beta-CdH2O2, nanosheet, layer number N = 1 by rev-vdW-DF2 → IP 4.6 eV
AlAsGaN(11-20) surface (space group R3m), 5.4 Å thick by GGA-PBE → IP 5.0 eV
r-BN, nanosheet, 3 monolayers by rev-vdW-DF2 (remark: doubtful) → IP 5.8 eV
HfO4Ti(010) surface (space group P21/m), 7.7 Å thick by HSE → IP 8.5 eV
CaMgO4(001) surface (space group P21/c), 10.3 Å thick by GGA-PBEsol → IP 4.6 eV
CsInO2 (space group P63/mmc), (11-20) surface, 3.4 Å film by GGA-PBEsol → IP 4.4 eV
B2NP (space group R3m), (11-20) surface, 8.7 Å film by GGA-PBE → IP 4.8 eV
LaCuOS (space group P-6m2), (11-20) surface, 4.0 Å film by HSE → IP 4.7 eV